DFT results

HISS run on H_i defect in amorphous In-Ga-Zn oxide, cation ratio In:Ga:Zn = 2:3:1 (remark: a learned potential made the glass; the activation energy is too high, to judge by measurements) finished: spread (σ) between samples of the long-range migration energy barrier from the most stable site, charge +1 = 0.14 eV
r2SCAN meta-GGA run on H interstitial in amorphous In-Ga-O (In:Ga = 1:5) (remark: a learned potential made the glass; the activation energy is too high, to judge by measurements) finished: spread (σ) between samples of the long-range migration energy barrier from the most stable site, charge +1 = 0.12 eV